Crystal	Symmetry	System	Functional	Remark	Result
BaPdO₃ (010) surface	#12	5.6 Å thick film	HSE06	-	conduction band minimum below the vacuum level 2.51 eV
Ag₃AuS₂ (010) surface	#72	6.3 Å thick film	r²SCAN	-	ionization potential 5.23 eV
Si₂Se	-	nanosheet	HSE06	-	conduction band minimum below the vacuum level 4.51 eV
ordered Sn₀.₂Ge₀.₄Si₀.₄	#44	neutral tin monovacancy (site 2 of 2), 30 atoms per supercell	PBEsol	-	electronic DOS in a window of about ±0.4 eV centered on the Fermi energy 0.211 states/eV per atom
ordered PbSn₂Se₂.₅Te₀.₅	#156	indium dopant on a tin site (site 2 of 4), site fraction 1/12	PET-OMat-S (machine-learned potential)	-	substitutional energy 0.04 eV
ordered Sb₂SSe₀.₅Te₁.₅	#8	nanosheet, 3 layers thick	LDA	doubtful	work function φ 6.07 eV
B₆N₃P₂As	#156	neutral nitrogen monovacancy (site 2 of 3), 48-atom cell, chemical potentials of the pure elements	SevenNet-0 (machine-learned potential)	doubtful: the cell, or its vacuum, may be too small for this result	formation energy E_f 3.06 eV
sodalite-type Cd₄Al₆O₁₂S	-	neutral aluminum-on-cadmium antisite, 46 atoms per supercell	r²SCAN+rVV10	-	calculated widest DOS gap near the Fermi level EF 3.065 eV; calculated energy gap between occupied and unoccupied states 0.000 eV